Calculated properties

Calculations on an O vacancy near the interface of nitrided SiO2 on Si(001) (0.2 Å into the amorphous SiO2 from interface 1, total charge 0, reaction: Si-Si + H2 → Si-H + H-Si) with HSE06 hybrid DFT (remark: one path at one site in one model; an end point may not be fully relaxed; more than one step, with one saddle converged; the path dips below its start; not checked against measurements) yield a forward reaction barrier of 1.52 eV. Calculations on a Ge dangling bond back-bonded to three Si atoms near the SiO2/relaxed Si0.75Ge0.25(001) interface (0.5 Å into the Si0.75Ge0.25 from interface 2, total charge 0, reaction: Ge• + H2 → Ge-H + H) with RPBE (remark: one path at one site in one model; the released atom ends up bonded, not free; the reactants have a lower arrangement; the same calculation in HSE06 missed its lab check) yield a forward reaction barrier of 0.14 eV and a ΔE_rxn of -0.60 eV.